{"compound": "TmOI(001)/Na2O(111) heterointerface", "method": "r2SCAN+rVV10 with HSE06 band edges", "remark": "4f levels left out", "valence band discontinuity ΔE_v (positive if higher in the film) [eV]": -2.54, "conduction band discontinuity ΔE_c (positive if higher in the film) [eV]": -2.12}
{"compound": "monolayer h-BN supported on Pb(100)", "method": "r2SCAN+rVV10 with HSE06 band edges", "n-type Schottky barrier height [eV]": 2.573, "p-type Schottky barrier height [eV]": 3.048}
{"compound": "amorphous La1O1.09N0.27 on monolayer MoTe2", "method": "dielectric-dependent PBE0", "remark": "a learned potential made the glass; this method failed its lab check", "theoretical band gap of the dielectric [eV]": 3.208}
{"compound": "substitutional C on the Si site at the HfSi2(010)/Si(001) interface", "system": "0.42 × 10¹⁴ atoms per square centimeter", "method": "r2SCAN", "remark": "another sort of site lies lower; an idealized interface; this method failed its lab check", "n-SBH shift relative to the undoped interface [eV]": 0.03}
{"compound": "HfC(100)/Fe3Al2Si3(001)", "method": "r2SCAN+rVV10", "remark": "this method failed a lab check: work of separation", "work of separation per unit area [J/m^2]": 2.88}
{"compound": "Pb-terminated PbTiO3(100) (tetragonal perovskite structure) with a Ce(111) overlayer", "method": "r2SCAN+rVV10", "remark": "this method failed its lab check", "interface separation energy [J/m^2]": 1.42, "W_ad (capped at 2γ_metal) [J/m^2]": 1.42, "contact angle θ [deg]": 91}
{"compound": "monolayer SnS2 supported on PtTe", "method": "r2SCAN+rVV10 with HSE06 band edges", "remark": "this method failed a lab check: a barrier's change between two contacts, against spectra", "n-type Schottky barrier height [eV]": 0.258, "p-type Schottky barrier height [eV]": 2.205}
{"compound": "Ti6O(10-10)/V3S(101)", "method": "r2SCAN+rVV10", "work of separation per unit area [J/m^2]": 3.93, "shortest film–substrate distance [Å]": 2.42, "Φ(film) − Φ(substrate) [eV]": -0.79}